DFT results

We ran HSE on Pd_Ti substitutional defect at the Si(111)/C49-TiSi₂(131) interface (1.3×10¹⁴ cm⁻²) (remark: another sort of site lies lower; a nearly equal site gives another shift; an idealized interface; the same calculation in r2SCAN failed its lab check) and found that its electron SBH is 0.71 eV and its ΦBp is 0.44 eV.
When R-3 CaSnO3(10-14) on Pna21 BiInO3(100) is calculated with r2SCAN+rVV10 with HSE06 band edges, the Ev(CaSnO₃) - Ev(BiInO₃) is -1.54 eV.
When Ti in contact with diamond(110) is calculated with r2SCAN with HSE06 band edges (remark: this method failed its lab check), the n-type Schottky barrier height is 4.40 eV and the p-type Schottky barrier height is 0.90 eV.
We ran r2SCAN+rVV10 on the CoSi₂(110)/single-layer MoTe₂ junction and found that its work of adhesion W_adh for rigid separation is 0.872 J m-2, its interfacial spacing is 2.624 Å, its contact work function is 5.087 eV and its shift of the vacuum level caused by the 2D overlayer is -0.928 eV.
When amorphous ZrO₂ with a Ru₃Zn metal gate is calculated with r2SCAN with HSE06 band edges (remark: a learned potential made the glass; doubtful), the p-type Schottky barrier height is 3.74 eV.
We ran r2SCAN+rVV10 on GaAs(110) covered by HoTe(100) and found that its shortest interatomic distance across the interface is 2.73 Å and its interfacial dipole energy is -0.98 eV.
When PdSi in contact with SiGe(110) is calculated with r²SCAN, the specific interface energy γi is 1.00 J m-2.
We ran r2SCAN+rVV10 on Ca₄Sb₂O(001) covered by cubic GaN(110) and found that its work of separation is 1.68 J m-2, its shortest interatomic distance across the interface is 2.30 Å and its interfacial dipole energy is 0.89 eV.